Computed values

Bi₄GeS₇ (space group P-3m1), Hᵢ by the study of a defect (r²SCAN+rVV10, against HSE06's band edges) -> defect formation energy for a midgap Fermi level, minimized over the allowed atomic chemical potentials 0.74 eV
HgAu7TcSb7F48 (space group P-1) by r²SCAN+rVV10 -> shear modulus of elasticity 6 GPa, Young modulus 17 GPa
Ti₃Al₂Si₄ (space group Amm2) by r2SCAN meta-GGA -> magnetic moment per atom 0.00 μB per atom
Cs₂HfS₄ (space group Pbca), P(S) by r²SCAN+rVV10, against HSE06's band edges -> position of the defect's donor level below E_CBM 2.87 eV, acceptor CTL w.r.t. VBM 1.65 eV, energy separation between the deepest defect level and the nearest band edge 1.47 eV, acceptor PL peak energy 1.17 eV, classical capture barrier 0.71 eV